Calculated properties

bare α-Al2O3(1-102), ordered monolayer of the amine C8H19N (R-NH2 → RNH2*, R = octyl), 4.11 molecules per nm², 1 per cell
functional: r2SCAN+rVV10 on rev-vdW-DF2 geometries
remark: this kind of calculation missed its lab check; such changes were mostly too negative
surface-dipole contribution to the work function change on coating (vacuum-level step, no band bending): -2.19 eV

AlH(CH$_{3}$)$_{2}$* + CuI* → AlH(CH$_{3}$)$_{2}$I* + Cu* over the Al/Cu-terminated (101) face of theta-CuAl$_{2}$
functional: RPBE//rev-vdW-DF2
remark: this method puts whole depositions too far uphill; a bond is so stretched that an adsorbate may be little more than its pieces
reaction energy with each species adsorbed separately: -0.06 eV

Si2H6 adsorbed on bare β-Si3N4(0001), coverage 0.67 per nm², reacted: split into SiH2 (on N and Si), H (on Si) and SiH3 (on N and Si), 1 Si-H and 1 Si-Si bonds opened
functional: r2SCAN+rVV10
remark: not checked against measurements; the surface is metastable, as it has a lower form; other products may be lower
reactive adsorption energy E$_{ads}$ vs. gas-phase adsorbate (more negative = stronger binding): -6.78 eV

H$_{2}$O(ads) → OH(ads) + H(ads) on Ir(111) at a PF$_{3}$ precoverage of 2.9 nm⁻², 1.03 nm² cell
functional: r2SCAN+rVV10//rev-vdW-DF2
remark: not checked against measurements
reaction energy with each species adsorbed separately: 0.18 eV

a single Ta adatom at a close-packed step of Pt(100)
functional: transition-state theory on PBEsol with r2SCAN+rVV10's prefactor
remark: the same calculation in r2SCAN+rVV10 missed its lab check on barriers; the adatom is metastable, as it's lower once it enters or rearranges the surface
hopping rate per path along the step edge, at its foot, at 25 °C: 9.3e-07 s⁻¹
hopping rate per path along the step edge, at its foot, at 100 °C: 0.0051 s⁻¹
hopping rate per path along the step edge, at its foot, at 250 °C: 92 s⁻¹
hopping rate per path along the step edge, at its foot, at 400 °C: 21000 s⁻¹

4H-SiC (space group P6$_{3}$mc, no. 186), Be–N defect pair (Be$_{Si}$–N$_{C}$), in its lowest form at each charge
functional: DFT-r2SCAN
remark: not checked against measurements
relaxation volume in charge state -1 with the Fermi level at the valence band maximum: -3.7 Å3
relaxation volume for q = -1, E$_{F}$ at the CBM: -4.1 Å3
dE_f/dε_∥ ((001) biaxial strain, tension positive, charge state -1, E$_{F}$ = E$_{VBM}$): 148 meV/%
dE_f/dε (uniaxial stress ∥ [100], tensile ε > 0, q = -1, E$_{F}$ = E$_{VBM}$): 59 meV/%

the gas-phase ligand exchange SnH2(CH3)2 + BH3 → SnH3(CH3) + BH2CH3
functional: transition-state theory with Eckart tunneling on ωB97M-V//ωB97X-D3(BJ)
remark: not checked against measurements
log10(k$_{∞}$/cm³ molecule⁻¹ s⁻¹) at 100 °C: -17.8
log10(k$_{∞}$/cm³ molecule⁻¹ s⁻¹) at 200 °C: -16.8
log10(k$_{∞}$/cm³ molecule⁻¹ s⁻¹) at 300 °C: -16.2
log10(k$_{∞}$/cm³ molecule⁻¹ s⁻¹) at 400 °C: -15.7

tetragonal rutile SnO$_{2}$, substitutional Cd on the Sn site (Cd$_{Sn}$), charge -1, spin 1/2, about C2h symmetry, nucleus: Sn with 6 O at 2.01 to 2.08 Å, 3.63 Å from the atom with the most spin, mean of 4 alike
functional: DFT-HSE06
remark: the isotropic part lacks core polarization
principal ¹¹⁹Sn hyperfine coupling constant of smallest magnitude: 69.8 MHz
intermediate-magnitude principal component of the tin-119 hyperfine interaction: 74.0 MHz
largest-magnitude principal value of the ¹¹⁹Sn hyperfine tensor: 74.6 MHz

transformation of HF plus Zn(OH)(SH)(H$_{2}$O)$_{2}$ into H$_{2}$S plus ZnF(OH)(H$_{2}$O)$_{2}$ under aqueous conditions, undissociated molecules at 1 mol/L in pure water, no explicit solvent
functional: ωB97M-V/SMD//B3LYP-D4
remark: checked against only a few measurements; the continuum hydrates HF too weakly
reaction free energy at 25 °C: -4.1 kJ mol⁻¹
E$_{el}$(products) − E$_{el}$(reactants): 7.5 kJ mol⁻¹

Ti (space group P6$_{3}$/mmc, no. 194), S interstitial defect (S$_{i}$), under 1 bar of S2, if no compound forms
functional: RPBE on rescaled r2SCAN geometries
remark: not checked against measurements; beyond the dilute limit, so only a formal value
log10 of the sulfur solubility (atoms per host atom) at 100 °C: 22.7
log10 of the sulfur solubility (atoms per host atom) at 400 °C: 10.2
log10 of the sulfur solubility (atoms per host atom) at 800 °C: 4.5

bare β-Ga$_{2}$O$_{3}$ (010) surface, surface Ga atom (bonded to 3 O, and to F of the adsorbate; 0.1 Å below the adsorbate-free surface's top heavy atom; one of 2 alike) beside reacted WF6 (split into F5W (on Ga and O) and F (on Ga)), coverage 0.73 per nm²
functional: HSE06 ΔSCF on r2SCAN+rVV10 geometries
remark: its lab check passed, but had no case like this; the surface is metastable, as it has a lower form; its calibration, in a metal, may not carry over; other products may be lower
Ga 2p3/2 binding energy (referenced to the vacuum level of the adsorbate-free surface, calibrated to one measured line): 1123.31 eV

alpha-quartz SiO$_{2}$, Ge–Na defect pair (Ge$_{Si}$–Na$_{i}$), net spin 1 μB at charge 0 and 0 μB at charge -1, in a metastable form at charge -1
functional: DFT-HSE06
remark: one charge is never the lowest (negative U)
acceptor ionization energy (0/-): 5.44 eV
(0/-) charge transition level below the CBM: 2.38 eV

surface-hydroxylated m-HfO$_{2}$(-111) (2.3 OH_t and 2.3 OH_br per nm²), C atom (in C6H18HfN3; bonded to 3 H and N; one of 6 alike) of reacted Hf(NMe2)4 (split into C6H18HfN3 (on Hf and O) and C2H7N (with H from the slab, with no bond to the surface)), coverage 0.76 per nm²
functional: PBEsol ΔSCF on r2SCAN+rVV10 geometries
remark: not checked against measurements; other products may be lower
core-level C 1s binding-energy shift relative to C bonded to 3 H and N in gaseous Hf(NMe2)4, a mean over 8 such atoms: -0.29 eV

the reaction RhH(CO)4* + O* → RhH(CO)3* + CO2* on Rh(111) precovered with 10.2 O per nm², 1.57 nm² cell
functional: r2SCAN+rVV10//rev-vdW-DF2
remark: the same calculation in rev-vdW-DF2 missed its lab check on clean surfaces' barriers; the barrier may be too high, as the path starts above the reactants' lowest state; the slab's lower magnetic state isn't used; the clean surface's cell may differ in width; the clean surface's value is doubtful
change in apparent activation energy relative to the clean surface, both measured from the gas phase: 3.30 eV

Ti$_{2}$N (titanium nitride) (space group P4$_{2}$/mnm, no. 136), dissolved Ir, rich limits set by the pure elements or spontaneous vacancies, ignoring other compounds
functional: PBEsol on r2SCAN geometries
remark: the same calculation in r2SCAN missed its lab check
equilibrium activation energy Q for diffusion via Ti vacancies in the Ti-rich limit, measured from its lowest-energy site: 5.92 eV
equilibrium activation energy for diffusion by the Ti vacancy mechanism, relative to its most stable site (N-rich limit): 3.71 eV

non-crystalline In-Zn oxide of metal composition In:Zn = 1:5, O atom (of a hydroxyl; neighbours Zn at 1.99 Å (which has 4 O), Zn at 2.15 Å (4 O), Zn at 2.18 Å (5 O); H at 0.997 Å; 1.0 Å from the defect) at interstitial H (charge +1; as a hydroxyl; nearest metals Zn at 2.2 Å, Zn at 2.4 Å, Zn at 2.6 Å, Zn at 2.7 Å and In at 2.8 Å), 1 eV broadening, energy scale calibrated to ZnO's measured peak
functional: r2SCAN with half a core hole
remark: such values missed their lab check; a learned potential made the glass
O K-edge absorption threshold (taken at a cross-section of 0.25 Mb): 533.68 eV
center of gravity of the O K-edge absorption from 528 to 548 eV: 539.91 eV
O K-edge XAS peak position (1st of 2 peaks): 537.0 eV
O K-edge absorption peak energy (2nd of 2 peaks): 539.9 eV

non-crystalline Ga-Zn oxide of metal composition Ga:Zn = 2:1, Ga atom (bonded to 5 O; 3.31 Å from the defect) at an O vacancy holding one H (charge -1; as H on metal; the missing O was bonded to 3 Ga; nearest metals Ga at 1.7 Å, Ga at 1.8 Å, Ga at 2.2 Å, Zn at 2.9 Å and Ga at 3.1 Å)
functional: DFT-r2SCAN
remark: such values missed their lab check; a learned potential made the glass; metals trap two of the electrons
⁷¹Ga C_Q: 10.1 MHz
EFG asymmetry parameter η: 0.89

clean Mo(110) surface, gain peak (mostly the symmetric C-H stretch of CH3 bonded to Pt) in the infrared difference spectrum (after less before, reacting groups only, field normal to the surface, 20 cm-1 line width) of the step Pt(MeCp)Me3 → Pt(MeCp)Me2* + Me*, 1.1 nm² cell
functional: r2SCAN+rVV10
remark: such values missed their lab check in r2SCAN+rVV10; other bonds also changed, which the equation doesn't show; the product may have lower forms
harmonic wavenumber: 2990 cm⁻¹

YSi (yttrium silicide) (space group Cmcm, no. 63), randomly placed Si vacancies, 6.2 per 100 lattice sites, or 12% of the Si sites, begun with parallel moments
functional: DFT-PBEsol
remark: relaxed without spin
g(E$_{F}$), electronic density of states per atom at the Fermi level: 0.69 states/(eV atom)

vitreous TeO$_{2}$, reaction Te-O + H2O → Te-OH + H-O of one molecule with one Te-O bond, at one 1.86 Å bond picked as typical, with the attacked Te bonded to 4 O, and the leaving O to 2 Te at an angle of 156° to the bond
functional: transition-state theory on r2SCAN+rVV10
remark: not checked against measurements; a learned potential made the glass; other bonds change too; may be several orders of magnitude too high; no tunnelling or back reaction
log10(k/s⁻¹) at 25 °C, with the molecule already next to the bond: -15.6
log₁₀ k$_{eff}$ (effective rate per bond in s⁻¹, equilibrium with 1 bar gas, 25 °C): -17.7

rutile GeO$_{2}$, N–vacancy defect pair (N$_{O}$–V$_{O}$), charge -1, C1 symmetry, local vibrational mode: the only one
functional: DFT-r2SCAN
KE(defect N)/KE(mode): 0.82
fractional contribution to the mode kinetic energy from an O atom in the neighbourhood of the defect: 0.10
inclination to the c axis of the motion of the nitrogen atom in the defect: 88 deg

Ge–Si bond scission in aqueous Ge(SiH$_{3}$)$_{2}$(OH)-SiH$_{3}$, a molecular model of SiGe, by H2O with the aid of H$_{3}$PO$_{4}$, 3 further explicit waters, etchant at 1 mol/L, direct path with no adduct
functional: ωB97M-V/SMD//B3LYP-D4
remark: this method missed its lab check; ωB97M-V's barriers for Ge and SiGe are far above those from measured etch rates
gas-phase electronic energy component of the Gibbs free energy of activation at 25 °C: 126.7 kJ mol⁻¹
solvation part of ΔG$_{act}$ (continuum model, T = 25 °C): 6.4 kJ mol⁻¹
ZPE correction to the activation free energy at 25 °C: -13.7 kJ mol⁻¹
finite-temperature enthalpy correction to the Gibbs free energy barrier (without ZPVE) at 25 °C: -0.9 kJ mol⁻¹
−TΔS‡ at 25 °C: 55.7 kJ mol⁻¹

the aqueous equilibrium [Pt(NH3)(OH)4(H2O)] + NH3 ⇌ [Pt(NH3)2(OH)4] + H2O
functional: PBE0-D3(BJ)/SMD//B3LYP-D4 with 12 explicit outer waters
remark: not checked against measurements, and ωB97M-V/SMD's mean absolute error on binding constants is 2.5 log units
log K value for the reaction at 25 °C: 9.8

interstitial C atom close to the interface between SiO$_{2}$ and 4H-SiC(1-100), 0.6 Å into the amorphous SiO2 from interface 2, bonded to 1 O + 1 Si at charge +2, bonded to 3 Si at charge -2
functional: DFT-HSE06
remark: one site in one model; this method missed its lab check
C-13 Fermi contact hyperfine constant A$_{iso}$ of the most spin-polarized atom, charge state -1: 65.5 MHz